DFT results

At the ωB97M-V/SMD//B3LYP-D4 level, the first intermediate in the aqueous cleavage of the In-O bond of In(OH)2(H2O)-OZn(OH)(H2O)2 (a cluster model of an oxide of In, Ga, Zn or Sn, such as IGZO or ITO) by HF2⁻ (3 further explicit waters, etchant at 1 mol/L, a path on which the metal first binds the new group; at this point: with the bond whole and a new group other than water on the metal) shows a bond order (Wiberg) of the new In–F linkage of 0.42.